Calculated properties

- PbCd3Si2O9 in P21/c: r2SCAN meta-GGA formation energy from the elements -1.9 eV atom⁻¹
- double perovskite Ca2GaTaO6: HSE06 hybrid DFT formation energy from the elements -2.9 eV atom⁻¹
- Zn2Be3Ge2Si3N10 in Pmc21: HSE06 hybrid DFT formation energy from the elements -0.8 eV atom⁻¹
- Pd4Zn3Si in Im-3m, H at an interstitial site: r2SCAN meta-GGA (remark: in a cell of 8 atoms) binding energy of an extra hydrogen atom to the host lattice -0.59 eV, relaxation volume Ω_rel of an interstitial hydrogen atom 6.1 Å^3
- MgZn2Be3S6 in Pna21: r2SCAN, averaged at 300 K, over all directions ⟨m_h*⟩ 1.16 m₀
- Hf9N4S8 (01-12) in P-3m1: r2SCAN meta-GGA surface formation energy 0.9 J/m^2
- Hf2Zr4SiBr12 in P-1: r2SCAN+rVV10 mass per unit volume 5.54 g cm⁻³, signed distance to the hull of all other phases (positive above) 102 meV atom⁻¹, E_coh per atom 4.55 eV atom⁻¹
- Sc5Ti4N7 in Cm: r2SCAN meta-GGA net magnetization 0.0 μB/atom
- Sr2AlVO6 in Fm-3m: evGW0 from r2SCAN evGW0 direct band gap 3.26 eV
- Li2BiTaO6 (10-10) in R3: r2SCAN+rVV10 (remark: from the mean of two faces 0.7 eV apart; a learned potential puts a cut that couldn't be used 0.31 J/m² lower) ionization energy (IE) calculated with a semilocal XC functional 7.63 eV, χ (semilocal DFT) 5.62 eV
- Ti2WNi (311) in Fm-3m, non-spin-polarized: r2SCAN meta-GGA workfunction 3.6 eV
- Sr2HfTiO6 in P21/c, (21-1) surface: r2SCAN meta-GGA surface formation energy 1.3 J/m^2
- Ni2Pt3 in P-1: r2SCAN meta-GGA mass per unit volume 16.90 g cm⁻³, signed distance to the hull of all other phases (positive above) 56 meV atom⁻¹, E_coh per atom 5.34 eV atom⁻¹, density of states at the Fermi energy 0.76 per eV per atom
- K2Cu2ThS4 in C2/m: DD-r2SCANH with spin-orbit coupling DD-r²SCANH E_g(min. direct) − E_g(fundamental) 0.00 eV
- TlIn7P8S32 in I-4: HSE06+D3 formation energy from the elements -0.4 eV atom⁻¹
- La5Tl2 (110) in C2/c: r2SCAN meta-GGA (remark: on (110), next to La) E_a(CH4* dissociation, r2SCAN) 0.69 eV, CH4 dissociation barrier starting from the gas-phase molecule at the r2SCAN level 0.52 eV, DFT-r2SCAN energy of side-by-side CH4 dissociation products -1.07 eV, r2SCAN transition-state energy for CH4 dissociation 0.52 eV
- eta2-CuAl (40-1): RPBE surface formation energy 1.1 J/m^2
- magnesium gallate in P4122, H at an interstitial site: the study of a defect (r2SCAN, against HSE06's band edges) E_form (mid-gap Fermi level, growth conditions favoring the defect) 0.74 eV
- Ca3C16I2 in R-3m: r2SCAN+rVV10 mass per unit volume 3.02 g cm⁻³, signed distance to the hull of all other phases (positive above) 27 meV atom⁻¹, E_coh per atom 6.64 eV atom⁻¹, density of states at the Fermi energy 0.14 per eV per atom
- CaMg15Ge16AsN31 in P1, non-spin-polarized: r2SCAN meta-GGA volume per atom 12 A^3/atom
- Ta5Au4C3 in P3m1: r2SCAN meta-GGA net magnetization 0.0 μB/atom
- Al2CS (110) in I-42d: r2SCAN meta-GGA surface formation energy 1.6 J/m^2
- Ag2BiCu4O8 in C2/m: r2SCAN meta-GGA mass per unit volume 6.18 g cm⁻³, signed distance to the hull of all other phases (positive above) 91 meV atom⁻¹, E_coh per atom 3.71 eV atom⁻¹, density of states at the Fermi energy 0.09 per eV per atom
- Rh3In5GaTe in Fmm2, (100) surface: r2SCAN meta-GGA molecular CO2 adsorption energy (DFT, r2SCAN) -0.26 eV
- PoS2 in P-3m1: rev-vdW-DF2 mass per unit volume 5.80 g cm⁻³
- TiAl7 in Fm-3m: r2SCAN meta-GGA B_0 102 GPa
- Ho2ScRu2Si3 in Amm2: r2SCAN meta-GGA B_0 123 GPa
- tungstenite (tungsten disulphide) in P63/mmc: r2SCAN meta-GGA net magnetization 0.0 μB/atom
- Tl2ThTe3 in P21/m: r2SCAN+rVV10 volume per atom 37 A^3/atom
- Ca3Mg5S8 in R-3m: r2SCAN meta-GGA ionisation energy of a hydrogen-like donor 24.8 meV, orbit radius of a donor electron in the hydrogenic model 19.7 Å, static dielectric constant for point-charge screening 14.6
- calcium ferrite-type CaAl2O4, Ag at an interstitial site: r2SCAN, against HSE06's band edges position of the defect's donor level below E_CBM 1.23 eV, acceptor ionization energy 5.52 eV, depth of the deepest CTL from the closest band edge 1.83 eV
- SnMo2O8 in P-3m1: r2SCAN meta-GGA theoretical min. direct gap 4.17 eV